SnW3Se5Te3 [P3m1] / r2SCAN+rVV10 / average DOS within approximately ±0.4 eV of the Fermi level: 0.394 states/eV per atom